Simulation summary

LAK run on BaMoO6P in P312 finished: max. atomic spin moment ms = 0.859 Bohr magnetons
HSE06+D3 run on C2H6IAs in Pbca, with the lattice vectors of C2H6ISb finished: nearest-neighbor distance averaged over all atoms = 1.327 Å, average nearest-neighbor distance at the 2-coordinate As site = 1.959 Å
DFT-r2SCAN run on Pb2Sn2MgCdTe6 in C2 finished: E_form = -0.47 eV/atom
MACE-MPA-0 (machine-learned potential) run on MnNi4V5 in P4/mmm finished: bulk modulus B = 163 GPa
LAK run on AuPd2V in R-3m finished: DOS near EF (about ±0.2 eV) = 0.855 states/eV per atom, average electron speed at the Fermi level = 4.299 10⁵ m/s
rev-vdW-DF2 run on Hf2Zr3Se4Te6 in Cm, -3% uniaxial strain along [100] finished: volume per atom = 27.7 Å³ per atom
HISS run on AgAuCoCuSn4 in Cm finished: calculated VBM–CBM gap = 0.00 eV
SevenNet-l3i5 (machine-learned potential) run on ordered Hf0.75Ti0.25Fe in P4/mmm finished: volume per atom = 14.8 Å³ per atom